Computed values

La2YLuO6 (P21/c), Ti substituting for Lu, 1 in 4
functional: r2SCAN+rVV10
net spin magnetization integrated over the cell: 1 μ_B
largest on-site spin moment: 0.696 μ_B

rock-salt CaO (Fm-3m), As substituting for O, 1 in 16
functional: MS1
net spin magnetization integrated over the cell: 1 μ_B
largest on-site spin moment: 0.343 μ_B

Ga3 In1 S1 Se3, Fe atom occupying a Ga lattice site (Fe$_{Ga}$) (next to 1 In, 1 S and 2 Se) in a sheet, 1 out of 12
functional: r2SCAN+rVV10
net spin magnetization integrated over the cell: 3 μ_B
largest on-site spin moment: 3.039 μ_B

Mg2CdHgSe4 (I-42m), Bi substituting for Se, 1 in 16
functional: DFT-r2SCAN
remark: doubtful
net spin magnetization integrated over the cell: 0.333 μ_B
largest on-site spin moment: 0.109 μ_B

Au1 Cu1 F5 (C2/c), neutral F vacancy (V$_{F}$) (next to 1 Au), cell size N$_{atoms}$ = 28
functional: DFT-r2SCAN
net spin magnetization integrated over the cell: 3 μ_B
largest on-site spin moment: 0.786 μ_B

Ba2ZrGeO6 (Fm-3m), neutral Cu interstitial, 40-atom cell
functional: DFT-HSE06
remark: doubtful
net spin magnetization integrated over the cell: 0.000 μ_B
largest on-site spin moment: 0.000 μ_B

Cr1 F1 O4 Y1 (C2/m), N atom occupying an O lattice site (N$_{O}$) (site 1 of 3), 1 out of 16
functional: r2SCAN+rVV10
net spin magnetization integrated over the cell: 1 μ_B
largest on-site spin moment: 0.585 μ_B

Mg4 Ni1 O5 (C2/m), Ga atom occupying a Ni lattice site (Ga$_{Ni}$), 1 out of 5
functional: PBEsol+SOC
net spin magnetization integrated over the cell: 6.991 μ_B
largest on-site spin moment: 1.422 μ_B
maximum absolute site-resolved orbital moment m$_{orb}$: 0.138 μ_B

CuAlTe2 (I-42d), W substituting for Cu, 1 in 8
functional: HLE17
net spin magnetization integrated over the cell: 1.004 μ_B
largest on-site spin moment: 0.558 μ_B

H2 K1 O2 P1 (C2/c), Ge atom occupying a P lattice site (Ge$_{P}$), 1 out of 4
functional: HISS
net spin magnetization integrated over the cell: 1 μ_B

L12 Fe$_{3}$Pt, Sn atom occupying a Pt lattice site (Sn$_{Pt}$), 1 out of 8
functional: DFT-PBEsol
remark: doubtful
net spin magnetization integrated over the cell: 61.95 μ_B

Cu3 Li1 Mn1 Se4 (P$\bar{4}$3m), neutral Li vacancy (V$_{Li}$), cell size N$_{atoms}$ = 36
functional: DFT-HSE06
net spin magnetization integrated over the cell: 11 μ_B
largest on-site spin moment: 3.971 μ_B

MgMnCr4Se8 (I-4m2), Cd substituting for Cr, 1 in 8
functional: DFT-r2SCAN
net spin magnetization integrated over the cell: 30 μ_B
largest on-site spin moment: 4.330 μ_B

Cs2 Mn3 Se4 (Ibam), neutral Mn vacancy (V$_{Mn}$) (site 1 of 2), cell size N$_{atoms}$ = 36
functional: DFT-r2SCAN
remark: not the ground state
net spin magnetization integrated over the cell: 53 μ_B
largest on-site spin moment: 4.489 μ_B

Cu2 In1 O4 Sc1 (C2/m), Sr atom occupying a Sc lattice site (Sr$_{Sc}$), 1 out of 4
functional: DFT-PBEsol
net spin magnetization integrated over the cell: 1 μ_B
largest on-site spin moment: 0.130 μ_B

CdMn2Br6, Se substituting for Br in a sheet, 1 in 24
functional: DFT-PBEsol
net spin magnetization integrated over the cell: 39 μ_B
largest on-site spin moment: 4.474 μ_B

wurtz-stannite MgCu$_{2}$SiS$_{4}$, Mo atom occupying a Mg lattice site (Mo$_{Mg}$), 1 out of 4
functional: DFT-PBEsol
net spin magnetization integrated over the cell: 2 μ_B
largest on-site spin moment: 1.115 μ_B

Cu2 Ge1 Mn1 S4 (I$\bar{4}$2m), Hg atom occupying a Cu lattice site (Hg$_{Cu}$), 1 out of 8
functional: AM05
net spin magnetization integrated over the cell: 19 μ_B
largest on-site spin moment: 4.162 μ_B

Li2PbGeCl6 (R3), Ga substituting for Ge, 1 in 4
functional: DFT (LDA)
net spin magnetization integrated over the cell: 0.998 μ_B
largest on-site spin moment: 0.373 μ_B

As1 Ga6 P4 Sb1 (P3m1), neutral P vacancy (V$_{P}$) (site 4 of 4), cell size N$_{atoms}$ = 36
functional: PBEsol+D3(BJ)
remark: doubtful
net spin magnetization integrated over the cell: 0.250 μ_B
largest on-site spin moment: 0.021 μ_B

Cu1 F5 Zn1 (C2/c), Cl atom occupying a F lattice site (Cl$_{F}$) (site 1 of 3), 1 out of 20
functional: r2SCAN+D4
remark: not the ground state
net spin magnetization integrated over the cell: 8 μ_B
largest on-site spin moment: 1.235 μ_B

Br6 In2 K1 Sc1 (R3), Pb atom occupying an In lattice site (Pb$_{In}$) (site 2 of 2), 1 out of 6
functional: LAK
net spin magnetization integrated over the cell: 1 μ_B
largest on-site spin moment: 0.618 μ_B

ilmenite-type NiTiO$_{3}$, F atom occupying an O lattice site (F$_{O}$), 1 out of 24
functional: LDA+U
remark: not the ground state
net spin magnetization integrated over the cell: 15 μ_B
largest on-site spin moment: 1.664 μ_B

RbBiF6 (R-3), neutral F vacancy, 24-atom cell
functional: DFT-PBEsol
net spin magnetization integrated over the cell: 1 μ_B
largest on-site spin moment: 0.167 μ_B

Fe3 Ga1 Sn2 (P6/mmm), neutral Sn vacancy (V$_{Sn}$), cell size N$_{atoms}$ = 36
functional: DFT-r2SCAN
net spin magnetization integrated over the cell: 0.000 μ_B
largest on-site spin moment: 2.531 μ_B

Al1 Cr3 Mn2 S8 (R$\bar{3}$m), neutral S vacancy (V$_{S}$) (next to 1 Al, 2 Cr and 1 Mn), cell size N$_{atoms}$ = 28
functional: DFT-r2SCAN
net spin magnetization integrated over the cell: 2 μ_B
largest on-site spin moment: 4.651 μ_B

Ag1 Ba1 S2 Se1 Y1 (Cmcm), Sb atom occupying a Se lattice site (Sb$_{Se}$), 1 out of 6
functional: r2SCAN+D3(BJ)
net spin magnetization integrated over the cell: 1 μ_B
largest on-site spin moment: 0.242 μ_B

MnS2O6F2 (P-3), neutral O vacancy, 33-atom cell
functional: rVV10
net spin magnetization integrated over the cell: 15 μ_B
largest on-site spin moment: 4.306 μ_B

Ba3 O5 Si1 (I4/mcm), Fe atom occupying a Si lattice site (Fe$_{Si}$), 1 out of 4
functional: PBEsol+SOC
net spin magnetization integrated over the cell: 3.994 μ_B
largest on-site spin moment: 2.905 μ_B
maximum absolute site-resolved orbital moment m$_{orb}$: 0.126 μ_B

Al5 As4 In1 P2 (P1), neutral antisite Al on the As sublattice (Al$_{As}$) (site 1 of 4), cell size N$_{atoms}$ = 24
functional: DFT-r2SCAN
remark: doubtful: the moment doesn't fit the electron count, so bands are partly filled on this k-mesh
net spin magnetization integrated over the cell: 1.333 μ_B
largest on-site spin moment: 0.236 μ_B

RbSr2BiO5 (Immm), N substituting for O (6-fold site), 1 in 20
functional: r2SCAN+D3(BJ)-ATM
net spin magnetization integrated over the cell: 1 μ_B
largest on-site spin moment: 0.736 μ_B

As1 Ga4 In2 P5 (P3m1), Pb atom occupying a Ga lattice site (Pb$_{Ga}$) (site 2 of 4), dopant: Pb, 25%
functional: revPBE0
remark: doubtful
net spin magnetization integrated over the cell: 0.500 μ_B
largest on-site spin moment: 0.117 μ_B